Simulation summary

LC-ωPBE-D3(BJ)/SMD//B3LYP-D4 predicts that the aqueous cleavage of the Si-O bond of SiF3-OB(OH)3⁻ (a cluster model of borosilicate glass) by HF with H3O⁺ (associative reaction path, 1 M etchant as a preformed complex, 3 added explicit waters) (remark: this method missed its lab check) has an activation free energy at 25 °C (largest rise from the reactants or any earlier minimum) of 31.3 kJ/mol and a log10 of the per-bond transition state theory rate in s⁻¹ at 25 °C with 1 M preformed etchant complex of 7.3.
ωB97M-V/C-PCM//B3LYP-D4 predicts that the aqueous oxidation of the Ge-Ge bond of GeH2(GeH3)-GeH3 (a cluster model of germanium) by H2O2 with NH3 (3 further explicit waters, etchant at 1 mol/L, its parts already together, one-step oxidation) (remark: this method missed its lab check; probably too high, as this functional overestimates saddles with a long O-O bond; ωB97M-V's barriers for Ge and SiGe are far above those from measured etch rates) has an activation free energy at 25 °C (largest rise from the reactants or any earlier minimum) of 151.3 kJ/mol and a log10 of the per-bond transition state theory rate in s⁻¹ at 25 °C with 1 M preformed etchant complex of -13.7.
r²SCAN-D4/SMD//B3LYP-D4 gives Ge-Si bond oxidation by H2O2 + HCl in water (SiGe, cluster model Ge(SiH3)(OH)2-SiH3) (extra explicit H2O: 3, etchant: 1 M and preassociated, oxidation: multistep) (remark: this method missed its lab check; ωB97M-V's barriers for Ge and SiGe are far above those from measured etch rates) an activation free energy at 25 °C (largest rise from the reactants or any earlier minimum) of 76.7 kJ/mol and a log10 of the per-bond transition state theory rate in s⁻¹ at 25 °C with 1 M preformed etchant complex of -0.6.
LC-ωPBE-D3(BJ)/SMD//B3LYP-D4 gives neutral hydrolysis of the Si–C bond of the SiC or SiCO model cluster Si(CH2SiH3)2F-CH2SiH3 in water (alt. to lowest path found, associative mechanism, pure H₂O, 3 additional explicit H₂O) (remark: this method missed its lab check) an activation free energy at 25 °C (largest rise from the reactants or any earlier minimum) of 194.0 kJ/mol.
PBE0-D3(BJ)/SMD//B3LYP-D4 predicts that acid hydrolysis of the Ga–O bond in the Ga2O3 cluster model GaF2(H2O)-OGa(OH)2(H2O) by aqueous H3O⁺ (hydrolytic pathway, 1 M etchant, 3 added explicit waters) (remark: this method missed its lab check; the metal has fewer neighbors than in many solids, so may react far more easily than its film; the metal may hold too few waters; ωB97M-V's barriers on metals are below measured ones; forms with a further bridge, which can be much lower, were left out) has an activation free energy at 25 °C (largest rise from the reactants or any earlier minimum) of 32.0 kJ/mol and a log10 of the per-bond transition state theory rate in s⁻¹ at 25 °C in 1 M etchant of 7.2.
ωB97M-V/SMD//B3LYP-D4 predicts that the bond-cleaving attack of water, assisted by ethylenediamine (en), on the Si–N bond of the Si3N4 cluster model Si(NHSiH3)2F-NHSiH3 in the aqueous phase (microsolvated by 3 extra waters, 1 mol/L etchant, associative route, not the most favorable path found) (remark: this method missed its lab check; ωB97M-V's Si-N barriers are far below those from measured etch rates) has an activation free energy at 25 °C (largest rise from the reactants or any earlier minimum) of 43.2 kJ/mol.
PBE0-D3(BJ)/SMD//B3LYP-D4 gives acid hydrolysis of the Ge–O bond in the GeO2 cluster model Ge(OH)3-OGeH3 by aqueous H3O⁺ (microsolvated by 3 extra waters, 1 mol/L etchant, associative route) (remark: this method missed its lab check; probably too high, as the hydronium must stay beside the bond) an activation free energy at 25 °C (largest rise from the reactants or any earlier minimum) of 52.5 kJ/mol and a log10 of the per-bond transition state theory rate in s⁻¹ at 25 °C in 1 M etchant of 3.6.
LC-ωPBE-D3(BJ)/SMD//B3LYP-D4 gives the Si–O bond-breaking reaction of Si(OH)3-OAl(OH)2(H2O) (a molecular model of aluminum silicate) with HF and H3O⁺ acting together in water (microsolvated by 3 additional H2O, c(preassociated etchant) = 1 mol/L, competing associative path, not the lowest path found) (remark: this method missed its lab check; the metal has fewer neighbors than in many solids, so may react far more easily than its film; the metal may hold too few waters; forms with a further bridge, which can be much lower, were left out) an activation free energy at 25 °C (largest rise from the reactants or any earlier minimum) of 61.7 kJ/mol.